Simulation summary

Formula & Symmetry & Theory & Result \\
\hline
trigonal Fr$_3$Br$_2$Cl & P-3m1 & r2SCAN+rVV10 shifted to the HSE06 gap & direct absorption edge (α = 1 μm⁻¹) 5.22 eV; calculated blueshift of the absorption onset from the bandgap 0.10 eV; direct absorption edge (α = 10 μm⁻¹) 6.08 eV; 589 nm absorption coefficient due to k-conserving transitions 0.00 per μm; ideal solar cell efficiency η (thickness L = 0.5 μm, direct absorption) 0.0 % \\
BaNdCo2O5 & P4/mmm & r2SCAN+U & Ba 5d projected DOS at the Fermi level (states/eV per Ba atom) 0.004; Nd 5d projected DOS at the Fermi level (states/eV per Nd atom) 0.010; Co 3d projected DOS at the Fermi level (states/eV per Co atom) 0.21; O 2p projected DOS at the Fermi level (states/eV per O atom) 0.10 \\